DFT results

When Sc4Ag4Te7Se (R3m) is calculated with PET-OMAD-S (machine-learned potential) (remark: without LO-TO splitting), the highest optical phonon frequency at Γ is 239 1/cm.